Calculated properties

1. orthorhombic Sc2HfN (space group Immm, No. 71): PET-OMAD-S (machine-learned potential) K_0 99 GPa
2. monoclinic ordered Sn0.25Ge0.75 (space group Cm, No. 8): GFN1-xTB (tight binding) mean atomic volume 26.0 Å^3/atom